Calculated properties

Ru at the Σ5(001) twist GB in fcc Cu, substituting for Cu, 3.13 solute atoms per nm² by r²SCAN (remark: the functionals differ on the solute's moment) → m_Ru, magnetic moment of the Ru solute 0.98 μB